DFT results

TiHfLaKO6 (#216); DFT (PBEsol); volume 13 Å³ per atom
Zn5Ce (#191), biaxially strained by -1.2% in the (11-20) plane; PET-OMat-S (machine-learned potential); energy relative to the unstrained cell 2.158 meV/atom; mean in-plane stress, positive in tension -1.668 GPa